Computed values

LC-ωPBE-D3(BJ)/SMD//B3LYP-D4 predicts that the oxidation of the Ge–H bond in the Ge cluster model Ge(GeH3)F2-H by peracetic acid in aqueous solution (extra explicit H2O: 3, etchant: 1 mol/L, reaction type: multistep oxidation) (remark: this method missed its lab check; in ωB97M-V/SMD it lies below a neighboring minimum, so is no barrier from that side) has a ΔG‡(TS1) vs. separated reactants (Ge–O formation + H transfer, 25 °C) of 35.5 kJ/mol.

r2SCAN-D4//ωB97X-D3(BJ) predicts that the reactant complex of the gas-phase silylation Cu(acac)2 + SiHCl3 → Cu(SiCl3)(acac) + Hacac (doublet; Hacac: acetylacetone (enol), acac: acetylacetonate) (remark: not checked against measurements) has an enthalpy at 298 K with respect to the infinitely separated reactants of -25.2 kJ/mol.

DFT-PBEsol predicts that the band of the bend of OH bonded to Si (the higher in wavenumber of 2 such; one mode per cell) at the reacting site after the step O-SiMe3* + ZnEt2 → O-ZnEt* + SiMe3Et (earlier: SiMe3(NMe2) binds at O-H and loses NMe2 as HNMe2) on hydroxylated α-cristobalite SiO2(101) (single silanols, 4.9 OH/nm²) (lateral cell size 1.6 nm²) (remark: such values missed their lab check in r2SCAN+rVV10; the product may have lower forms) has a harmonic vibrational frequency of 979 cm⁻¹.

r2SCAN ΔSCF on r2SCAN+rVV10 geometries gives a Si atom (bonded to 2 H and 2 N, and to 3 Ru of the surface) of intact adsorbed SiH2(NEt2)2 on Ru(0001) surface with a monolayer of hydrogen adsorbed at fcc hollow sites (adsorbed at a surface density of 0.63 × 10¹⁴ per cm²) (remark: not checked against measurements; at best metastable, as a reacted form is lower) a core-level Si 2p3/2 binding-energy shift (relative to Si bonded to 2 H and 2 N in gaseous SiH2(NEt2)2, after adding the adsorbate-free surface's work function) of -0.49 eV, an initial-state part of the Si 2p3/2 shift (relative to Si bonded to 2 H and 2 N in gaseous SiH2(NEt2)2, after adding the adsorbate-free surface's work function) of 2.16 eV and a final-state (screening) part of the Si 2p3/2 shift (relative to Si bonded to 2 H and 2 N in gaseous SiH2(NEt2)2, after adding the adsorbate-free surface's work function) of -2.65 eV.

DFT-r2SCAN gives a Zn atom (bonded to 4 O; 3.97 Å from the defect) at interstitial H (charge -1; as a hydroxyl; nearest metals Zn at 2.3 Å, Zn at 2.4 Å, Zn at 2.5 Å, In at 2.9 Å and Zn at 2.9 Å) in In-Ga-Zn oxide (amorphous, 5:1:6 metal atomic ratio) (remark: not checked against measurements; a learned potential made the glass; it may ionize in a larger cell; metals trap two of the electrons, and in HSE06 such forms are almost never as stable as charge +1; includes a lasting rearrangement of the glass; without the cell's charged background, about 0.2 eV higher per unit of positive charge; with the core hole its sign may differ) an initial-state Zn 1s core-level binding energy shift relative to the Zn average in the defect-free film of 0.01 eV and an initial-state contribution to the Zn 1s binding energy shift, referenced to the same atom with no defect present of -0.19 eV.

ωB97M-V/SMD//B3LYP-D4 predicts that the wet chemical oxidation of the Ge-Se bond in GeSe (cluster model GeH2(OH)-SeGeH3) by aqueous H2O2 (extra explicit H2O: 3, etchant: 1 mol/L, reaction type: multistep oxidation) (remark: this method missed its lab check; the change with temperature is unreliable; B3LYP-D4 and ωB97M-V disagree, so the saddle may be misplaced; probably too high, as this functional overestimates saddles with a long O-O bond) has an overall free-energy barrier ΔG‡ (80 °C, largest climb from the reactants or any earlier minimum) of 153.3 kJ/mol and a per-bond log10 TST rate (rate in s⁻¹) for 1 M etchant at T = 80 °C of -9.8.

r2SCAN molecular dynamics predicts that the recoil ejection of Cl from the surface of HCl-modified H:Si(100)-(2×1) (5.1 added HCl/nm², originally one H per dimer atom) (kick along the outward normal to the Cl atom, which has 1 Cl-Si bond to the surface and is outermost, 1.18 nm² cell at 0 K, one trajectory after a recoil of 4.585 eV, the departing fragment being the kicked atoms with any ligands that hung on them, less any that have broken away) has a restoring force on the departing fragment at 10.37 fs of 1.92 eV/Å, a restoring force on the departing fragment at 22.62 fs of 2.45 eV/Å, a restoring force on the departing fragment at 38.02 fs of 2.63 eV/Å, a restoring force on the departing fragment at 60.02 fs of 2.66 eV/Å, a restoring force on the departing fragment at 123.82 fs of 1.55 eV/Å and a restoring force on the departing fragment at 233.82 fs of -0.05 eV/Å.

r2SCAN+rVV10 gives a gain peak (mostly the symmetric C-H stretch of CH2 bonded to C and Zn) in the infrared difference spectrum (after less before, reacting groups only, field normal to the surface, 20 cm-1 line width) of the step O-H* + ZnEt2 → O-ZnEt* + C2H6 on InGaZnO4 (amorphous, surface OH: 6.9 nm⁻²) (lateral cell size 1.2 nm²) (remark: such values missed their lab check in r2SCAN+rVV10; one small patch, and a learned potential made the glass; noisy force constants; the product may have lower forms) a harmonic vibrational frequency of 3020 cm⁻¹.